- cubic Au [Fm-3m], Ni dissolved: r2SCAN (remark: this method missed its lab check on differences between solutes) activation energy for vacancy-mediated diffusion at equilibrium, referenced to the most stable site 1.09 eV